First-principles data

Crystal & Space group & Theory & Remark & Energy of mixing from Mo2O3 and W2O3 in the R-3c structure [meV/atom] \\
\hline
MoWO$_3$ & R3c & DFT-LDA & doubtful: it includes the strain energy of another functional's geometry & -9.712 \\